{"formula": "InGaZnO4 with an amorphous structure", "case": "O atom (neighbours Ga at 1.90 Å (which has 3 O), Ga at 1.94 Å (5 O), Ga at 1.97 Å (4 O); 1.97 Å from the defect) at an O vacancy (charge +1; the missing O was bonded to 2 Ga and 1 Zn; nearest metals Ga at 1.1 Å, Zn at 2.1 Å, Ga at 2.8 Å, Ga at 3.0 Å and Ga at 3.2 Å)", "xc": "LAK on r²SCAN geometries", "remark": "a learned potential made the glass; this form is never the stable one in HSE06", "s contribution to the local spin moment in the PAW sphere [electrons]": 0.007, "p spin population ρp inside the atom's PAW sphere [electrons]": 0.071}